Simulation summary

CdNa$_{2}$Se$_{4}$Si (space group I-42m); HSE06; mean atomic volume: 24 Å³/atom